{"compound": "monoclinic ScFeAs2O8", "space_group": "P2/m", "method": "r2SCAN+U", "calculated density [g cm⁻³]": 5.14}
{"compound": "trigonal Cu3FeCsAs2", "space_group": "P-3m1", "method": "r2SCAN+rVV10", "calculated density [g cm⁻³]": 6.54, "decomposition energy ΔEd (compound minus competing phases) [meV atom⁻¹]": 38, "cohesive energy (E_coh) [eV per atom]": 3.67, "density of states at the Fermi level [per eV per atom]": 0.29}
{"compound": "tetragonal NbLaKCsO5", "space_group": "P4/nmm", "method": "r2SCAN meta-GGA", "calculated density [g cm⁻³]": 5.01, "decomposition energy ΔEd (compound minus competing phases) [meV atom⁻¹]": -10, "cohesive energy (E_coh) [eV per atom]": 5.80}
{"compound": "CsCr3Bi5", "space_group": "Amm2", "method": "r2SCAN meta-GGA", "calculated density [g cm⁻³]": 7.79, "decomposition energy ΔEd (compound minus competing phases) [meV atom⁻¹]": 77, "cohesive energy (E_coh) [eV per atom]": 2.55, "density of states at the Fermi level [per eV per atom]": 0.53}
{"compound": "orthorhombic CdTiO3 (cadmium titanate)", "space_group": "Pmc21", "method": "r2SCAN meta-GGA", "calculated density [g cm⁻³]": 6.28, "decomposition energy ΔEd (compound minus competing phases) [meV atom⁻¹]": 26, "cohesive energy (E_coh) [eV per atom]": 5.38, "observed": "CdTiO3 (orthorhombic, Pnma): density 6.5 g/cm³ (298 K)"}
{"compound": "KBa2CoO5", "space_group": "P-1", "method": "r2SCAN+U", "calculated density [g cm⁻³]": 4.77, "decomposition energy ΔEd (compound minus competing phases) [meV atom⁻¹]": 90}
{"compound": "monoclinic PdS2O7 (palladium(II) disulfate)", "space_group": "P21/c", "method": "r2SCAN meta-GGA", "calculated density [g cm⁻³]": 3.55, "decomposition energy ΔEd (compound minus competing phases) [meV atom⁻¹]": -15, "cohesive energy (E_coh) [eV per atom]": 4.09}
{"compound": "HfZrN2", "space_group": "R-3m", "method": "r2SCAN meta-GGA", "calculated density [g cm⁻³]": 10.44, "cohesive energy (E_coh) [eV per atom]": 7.33, "density of states at the Fermi level [per eV per atom]": 0.309}
{"compound": "orthorhombic Mn3B4", "space_group": "Immm", "method": "r2SCAN meta-GGA", "calculated density [g cm⁻³]": 6.07, "decomposition energy ΔEd (compound minus competing phases) [meV atom⁻¹]": 20, "cohesive energy (E_coh) [eV per atom]": 5.31, "density of states at the Fermi level [per eV per atom]": 0.26, "observed": "density 5.99 g/cm³ (X-ray density)"}
{"compound": "hexagonal YLuF6", "space_group": "P-6", "method": "r2SCAN meta-GGA", "calculated density [g cm⁻³]": 6.05, "decomposition energy ΔEd (compound minus competing phases) [meV atom⁻¹]": 17, "cohesive energy (E_coh) [eV per atom]": 6.14}
{"compound": "tetragonal Yb2CsI5", "space_group": "I4/mcm", "method": "r2SCAN+rVV10", "calculated density [g cm⁻³]": 6.07, "decomposition energy ΔEd (compound minus competing phases) [meV atom⁻¹]": 54, "cohesive energy (E_coh) [eV per atom]": 3.28}
{"compound": "rhombohedral SnTi3B4", "space_group": "R-3m", "method": "r2SCAN meta-GGA", "calculated density [g cm⁻³]": 5.65, "decomposition energy ΔEd (compound minus competing phases) [meV atom⁻¹]": 50, "cohesive energy (E_coh) [eV per atom]": 6.14, "density of states at the Fermi level [per eV per atom]": 0.41}
{"compound": "clinopyroxene FeMgSi2O6", "space_group": "C2/c", "method": "r2SCAN+U", "calculated density [g cm⁻³]": 3.72, "decomposition energy ΔEd (compound minus competing phases) [meV atom⁻¹]": 28}
{"compound": "monoclinic Cr2NiSe4", "space_group": "C2/m", "method": "r2SCAN meta-GGA", "calculated density [g cm⁻³]": 5.96, "decomposition energy ΔEd (compound minus competing phases) [meV atom⁻¹]": 3, "cohesive energy (E_coh) [eV per atom]": 3.79}
{"compound": "Ni3Co2MnO8", "space_group": "R-3m", "method": "r2SCAN+U", "calculated density [g cm⁻³]": 5.65, "decomposition energy ΔEd (compound minus competing phases) [meV atom⁻¹]": 22, "density of states at the Fermi level [per eV per atom]": 0.36}
{"compound": "Rb2MnO3", "space_group": "C2/c", "method": "PBE+U", "calculated density [g cm⁻³]": 4.12}